Simulation summary

rhombohedral Rh6 Se8 Sr1 in R-3, no. 148 | r2SCAN meta-GGA | mean net atomic charge of Sr from Bader analysis: 1.52 e | mean net atomic charge of Rh from Bader analysis: 0.23 e | mean net atomic charge of Se from Bader analysis: -0.36 e